Calculated properties

When a surface O atom (bonded to H and Si, and to Hf of the adsorbate; donating an H bond to Cl; 0.2 Å above the adsorbate-free surface's top heavy atom) beside the adsorbed product of the step Ta-O-H* + HfCl4 → Ta-O-HfCl3* + HCl (earlier: TaCl5 binds at O-H and loses Cl as HCl, then H2O replaces the grafted group's Cl with OH, releasing HCl (four times)) on (101) surface of α-cristobalite SiO2 with a single-silanol density of 4.9 nm⁻² (adsorbed at an areal density of 0.61/nm²) is calculated with r2SCAN ΔSCF on r2SCAN+rVV10 geometries (remark: its lab check passed, but had no case like this; the product may have lower forms), the O 1s core-level binding energy (CLBE, from the surface's pre-adsorption vacuum level, aligned to one measured peak) is 539.11 eV, the O 1s binding energy shift relative to the substrate peak is 1.14 eV, the O 1s CLS in the initial-state approximation, relative to the substrate peak is 1.17 eV and the O 1s final-state shift vs. the substrate line is -0.03 eV.